Simulation summary

According to harmonic transition-state theory on rev-vdW-DF2, the reaction Ru(chd)(CO)3* → Ru(chd)(CO)2* + CO* on Ru(0001) precovered with 7.5 CO per nm² (1.59 nm² cell, chd: 1,3-cyclohexadiene) (remark: this method missed its lab check on clean surfaces' barriers; may be too fast, as any rise to the separated fragments isn't counted) has a log10 of the forward rate constant in s⁻¹ at 200 °C of 11.2, a log10 of the forward rate constant in s⁻¹ at 300 °C of 11.6, a log10 of the forward rate constant in s⁻¹ at 400 °C of 11.9 and a base-10 logarithm of the reaction probability per incident gas molecule at 300 °C, if not blocked by the layer of 0.0. According to harmonic transition-state theory on rev-vdW-DF2, NH3(ads) → NH2(ads) + H(ads) on Ir(111) at a CH2CHCH2 precoverage of 1.9 nm⁻² (1.03 nm² cell) (remark: this method missed its lab check on clean surfaces' barriers) has a log10 of the forward rate constant in s⁻¹ at 200 °C of 2.0, a log10 of the forward rate constant in s⁻¹ at 300 °C of 3.9, a log10 of the forward rate constant in s⁻¹ at 400 °C of 5.2 and a log10 of the reverse reaction rate per site in s⁻¹ at unit coverages and 300 °C of 5.8.